Computed values

crystal  symmetry  system  method  remark  result
Sn3Ge2SiN8  Cm  neutral Si-on-Sn antisite (4-fold site), 28-atom cell, from the pure elements  HSE06  doubtful: it includes the strain energy of another functional's geometry  formation energy -1.64 eV
In2Ga3Al2N7  No. 8  neutral V_N center (next to 3 Ga and 1 In), 42-atom simulation cell  HSE06  -  calculated widest gap near the Fermi level 2.712 eV; calculated gap between filled and empty levels 0.000 eV